First-principles data

| Crystal | Symmetry | Method | Result |
|---|---|---|---|
| GaSc3N | Pm-3m | r²SCAN | ε″ (interband, 0.5 eV) 0.00; ε″ (interband, 0.75 eV) 0.00; ε″ (interband, 1 eV) 0.06; ε″ (interband, 1.25 eV) 7.2; ε″ (interband, 1.5 eV) 17; ε″ (interband, 2 eV) 23 |
| Sn2PtRhMg4 | P-6m2 | r²SCAN | ε″ (interband, 3 eV) 12; ε″ (interband, 5 eV) 7.4 |
| Sn4ZnIr3La2 | P-4m2 | r²SCAN | ε″ (interband, 3 eV) 9.6; ε″ (interband, 5 eV) 9.1 |
| Ga4AgPt3Y2 | P-4m2 | r²SCAN | ε″ (interband, 0.5 eV) 92; ε″ (interband, 0.75 eV) 61; ε″ (interband, 1 eV) 40; ε″ (interband, 1.25 eV) 29; ε″ (interband, 1.5 eV) 20; ε″ (interband, 2 eV) 11 |